Compound & Symmetry & Case & Method & Result & experimental value \\
\hline
rhombohedral La2NiIr3(0001) surface & #166 & no spin & r2SCAN & work function 2.61 eV & - \\
GeO2 & P321 & - & HSE06 & formation energy -1.62 eV/atom & GeO2 (phase not stated): formation enthalpy = -580 kJ/mol (298 K) \\